| Crystal | System | Method | Remark | Result |
|---|---|---|---|---|
| gas-phase conversion of RuOF4 to RuOBrF3 via protonolysis by HBr with release of HF | - | ωB97X-D3(BJ) | - | ΔS‡ (298 K, 1 bar, singlet path, vs. separated reactants) -140.6 J/(mol K); ΔZPE‡ (singlet, relative to separated reactants) 0.3 kJ/mol |
| gas-phase conversion of MoClF3 to MoF4 via protonolysis by HF with release of HCl | - | ωB97X-D3(BJ) | - | entropy of activation at 298 K and 1 bar relative to the separated reactants on the triplet path -141.4 J/(mol K); zero-point energy contribution to the activation enthalpy relative to the separated reactants on the triplet pathway 1.5 kJ/mol |
| gas-phase protolysis MoHCp(CO)3 + N2H4 → Mo(NH2NH)Cp(CO)3 + H2 | - | ωB97X-D3(BJ) | - | ΔS‡ (298 K, 1 bar, singlet path, vs. separated reactants) -156.5 J/(mol K); ΔZPE‡ (singlet, relative to separated reactants) -13.2 kJ/mol |
| the gas-phase protolysis RuF5 + HCl → RuClF4 + HF | - | ωB97X-D3(BJ) | - | ΔS≠ at 298 K and 1 bar, quartet spin surface, from separated reactants -148.6 J/(mol K); zero-point term in ΔH‡ for the quartet pathway, referenced to separated reactants 1.9 kJ/mol |
| vapor-phase conversion of Co(CH2CHCH2)(CO)2 and N2O to CoO(CH2CHCH2)(CO)2 and N2 via oxygen transfer | - | ωB97X-D3(BJ) | - | entropy of activation at 298 K and 1 bar relative to the separated reactants on the triplet path -128.0 J/(mol K); zero-point energy contribution to the activation enthalpy relative to the separated reactants on the triplet pathway -9.2 kJ/mol |
| the gas-phase protolysis Si(CH3)2(OH)2 + H2O → Si(CH3)(OH)3 + CH4 | - | ωB97X-D3(BJ) | - | ΔS‡ (298 K, 1 bar, singlet path, vs. separated reactants) -172.1 J/(mol K); ΔZPE‡ (singlet, relative to separated reactants) 4.5 kJ/mol |
| the gas-phase reaction SiF3(NEt2) → SiHF3 + EtN=CHMe | - | PBE0-D3(BJ) | not checked against measurements | entropy of activation at 298 K and 1 bar (one step) -3 J/(mol K) |
| gas-phase conversion of Ti(CH3O)2I2 to Ti(CH3O)3I via protonolysis by CH3OH with release of HI | - | ωB97X-D3(BJ) | - | ΔS‡ (298 K, 1 bar, singlet path, vs. separated reactants) -165.1 J/(mol K); ΔZPE‡ (singlet, relative to separated reactants) -11.5 kJ/mol |
| the gas-phase ligand exchange Al(CH3)2Cl + SiH(CH3)3 → AlH(CH3)Cl + Si(CH3)4 | - | ωB97X-D3(BJ) | - | ΔS‡ (298 K, 1 bar, singlet path, vs. separated reactants) -187.8 J/(mol K); ΔZPE‡ (singlet, relative to separated reactants) 9.4 kJ/mol |
| gas-phase silyl group transfer between Rh(CH2CHCH2)3 and Si2Cl6 producing Rh(CH2CHCH2)2(SiCl3) and SiCl3CH2CHCH2 | - | ωB97X-D3(BJ) | - | ΔS‡ (298 K, 1 bar, singlet path, vs. separated reactants) -194.3 J/(mol K); ΔZPE‡ (singlet, relative to separated reactants) 5.5 kJ/mol |
| the gas-phase abstraction Si(OCH3)4 + O → Si(OCH2)(OCH3)3 + OH | - | ωB97X-D3(BJ) | - | entropy of activation at 298 K and 1 bar relative to the separated reactants on the triplet path -115.5 J/(mol K); zero-point energy contribution to the activation enthalpy relative to the separated reactants on the triplet pathway -12.7 kJ/mol |
| gas-phase reaction Hf(MeCp)2(CH3)2 + cyclo[OSiH2OSiH2] → Hf(OSiH2OSiH2(cyclo[C(CH3)CHCHCHCH]))(MeCp)(CH3)2 | second reactant: a molecular model of a siloxane ring of two Si; surface modeled: silica | ωB97X-D3(BJ) | - | ΔS‡ (298 K, 1 bar, singlet path, vs. separated reactants) -181.9 J/(mol K); ΔZPE‡ (singlet, relative to separated reactants) 1.9 kJ/mol |
| gas-phase addition MoO2Cl2 + SiCl(CH3)3 → MoO(Si(CH3)3(O))Cl3 | - | ωB97X-D3(BJ) | - | ΔS‡ (298 K, 1 bar, singlet path, vs. separated reactants) -180.9 J/(mol K); ΔZPE‡ (singlet, relative to separated reactants) 3.3 kJ/mol |
| gas-phase conversion of Ti(OH)3F to Ti(OH)4 via protonolysis by H2O with release of HF | - | ωB97X-D3(BJ) | - | ΔS‡ (298 K, 1 bar, singlet path, vs. separated reactants) -157.8 J/(mol K); ΔZPE‡ (singlet, relative to separated reactants) 2.4 kJ/mol |
| gas-phase conversion of NbF5 to Nb(PH2)F4 via protonolysis by PH3 with release of HF | - | ωB97X-D3(BJ) | - | ΔS‡ (298 K, 1 bar, singlet path, vs. separated reactants) -147.7 J/(mol K); ΔZPE‡ (singlet, relative to separated reactants) -0.1 kJ/mol |
| gas-phase conversion of In(CH3)I2 to InI3 via protonolysis by HI with release of CH4 | - | ωB97X-D3(BJ) | - | ΔS‡ (298 K, 1 bar, singlet path, vs. separated reactants) -151.4 J/(mol K); ΔZPE‡ (singlet, relative to separated reactants) -1.3 kJ/mol |